First-principles data

the reaction dmbd* + O* → CH3C(CH2)C(CH2)CH2* + OH* on Ru(10-15) (dmbd: 2,3-dimethylbutadiene) was studied in RPBE//rev-vdW-DF2 (remark: not checked against measurements), where its surface reaction energy ΔE, each adsorbate in its own cell equals 0.35 eV. Within r2SCAN+rVV10, the reaction MoCl5 → MoCl5* (between the inhibitors) at a full inhibitor layer of butanethiol (bound by BuSH → C4H9S* + ½ H2; 5.9 per nm²), less one molecule per cell, on bare Mo(110) slab (1.54 nm² cell) (remark: not checked against measurements; the inhibitors move aside, over an unknown barrier) is found to have a reaction energy to the adsorbed products, relative to the separated reactants of -4.01 eV.